DFT results

| compound | symmetry | system | functional | remark | result |
|---|---|---|---|---|---|
| InCu₂BSe₄ | Ama2 | - | r2SCAN0 | doubtful: it includes the strain energy of another functional's geometry | energy relative to the I-4 order 41.45 meV/atom |
| Cu₃K₂RbAs₂ | R3̄m | - | r2SCAN | - | hole mass (harmonic mean over directions) 0.827 m_e; shear modulus (Hill average) 14.12 GPa; Young's modulus (Hill average) 36.09 GPa; elastic constant C11 44.58 GPa; elastic constant C12 13.84 GPa |
| AlCuTi₄ | P4/mmm | -0.75% biaxial strain in the (110) plane | EAM (force field) | - | energy relative to the unstrained cell 0.782 meV/atom; mean in-plane stress, positive in tension -1.035 GPa |
| CuCoP | F4̄3m | on the lattice of CoCuAs | optPBE-vdW | - | net magnetic moment 0.2 μB/atom |
| Ni₂Ru₃Ba | P6/mmm | - | PBEsol | - | volume 16 Å³/atom |
| Nb₂CaBaO₆ | P4/mmm | - | SevenNet-0 (machine-learned potential) | - | volume 14 Å³/atom |
| Mg₃Be₂Se₂Te₃ | R3m | +2% biaxial strain in the (0001) plane | r2SCAN | - | calculated band gap 2.0 eV |
| Sn4PbSe5 | I4/m | - | PET-OMat-S (machine-learned potential) | - | shear modulus (Hill average) 22.05 GPa; Young's modulus (Hill average) 57.11 GPa; Poisson's ratio (Hill average) 0.295; longitudinal speed of sound in a polycrystal 3.462 km/s; transverse speed of sound in a polycrystal 1.867 km/s; elastic Debye temperature 203.7 K |